First-principles data

| formula | symmetry | functional | remark | result |
|---|---|---|---|---|
| Y3Zn4Sn2 | C2/m | r2SCAN | - | elastic stiffness C44 48.1 GPa; elastic stiffness C55 38.0 GPa; elastic stiffness C66 62.0 GPa; elastic stiffness C15 -19.1 GPa; elastic stiffness C25 2.5 GPa; elastic stiffness C35 -14.4 GPa |
| Rh2B | Pnma | r2SCAN | - | interband contribution to ε2 at 3 eV 15; interband contribution to ε2 at 5 eV 8.8 |
| Pd12Cu3In | P4/mmm | r2SCAN | - | ħω_p (intraband, unscreened) 5.36 eV; minimum unscreened plasma energy over polarizations 5.14 eV; plasmonic quality factor −ε1/ε2 at 633 nm 0.69; fraction of incident sunlight absorbed by an opaque specimen 28 %; T_vis of a 10 nm film 25 %; width of the photon-energy range with hyperbolic dispersion 0.00 eV |
| C3H11AlOSi | C2/c | r2SCAN+rVV10 | - | energy above the hull (EAH) 81 meV per atom; E_coh per atom 4.01 eV atom⁻¹; mass per unit volume 1.15 g/cm3 |
| V4O5F7 | P1 | r2SCAN+U shifted to the HSE06 gap | - | refractive index n at 43° from [100] (λ = 589 nm) 1.69; index of refraction at 589 nm along a principal axis tilted 49° from b 2.01; index of refraction at 589 nm for light polarized 21° from the c-axis 2.23 |
| RuIrB2 | P-6m2 | r2SCAN | - | Fermi-level DOS projected onto Ru 4d orbitals (per eV per Ru atom) 0.48; Fermi-level DOS projected onto Ir 5d orbitals (per eV per Ir atom) 0.48; Fermi-level DOS projected onto B 2p orbitals (per eV per B atom) 0.090 |
| TiPuF6 | P-1 | r2SCAN+U | - | site-resolved magnetic moment (Pu) 4.40 μ_B; site-resolved magnetic moment (Ti) 0.72 μ_B |
| Y2Cs3I9 | P6_3/mmc | r2SCAN+rVV10 | elastically unstable | mass per unit volume 4.48 g/cm3 |